First-principles data

compound & symmetry & theory & maximum magnetic moment on an individual atom [μB] & volume magnetization μ0M [T] & absolute DOS spin polarization at EF [%] \\
\hline
O4Sc2Y & Pm & r2SCAN & 0.21 & 0.02 & 13 \\